crystal; symmetry; functional; mean interatomic distance between ruthenium and its 6 nearest neighbouring atoms [Å]
orthorhombic IrRuPtNiSi4; Ima2, orthorhombic; r2SCAN meta-GGA; 2.478
triclinic Zr4CoRu3Si4; P-1, triclinic; r2SCAN meta-GGA; 2.542